With r²SCAN, we obtain for InGaP2(110) covered by PdCu an interface energy of 0.00 J/m².
Calculations on Fe2NiIr [No. 139] with r2SCAN with spin–orbit coupling yield a magnetic anisotropy constant of -1.05 MJ/m³ and a magnetic anisotropy energy of -0.16 meV per magnetic atom.
With r2SCAN with HSE06 band edges, we obtain for Co substituting for C (Co_C) in Si2(CN2)N2 [No. 41] (in equilibrium with the host's decomposition products) a formation energy with Fermi level at valence band top (charge 0) of 4.41 eV, a formation energy with Fermi level at valence band top (charge -1) of 7.53 eV, a formation energy with Fermi level at valence band top (charge -2) of 11.30 eV and a formation energy with Fermi level at valence band top (charge -3) of 16.20 eV.
Calculations on Ti4Fe3Ni [No. 47] with r2SCAN with spin–orbit coupling yield a magnetic anisotropy constant of 0.064 MJ/m³ and a magnetic anisotropy energy of 0.014 meV per magnetic atom.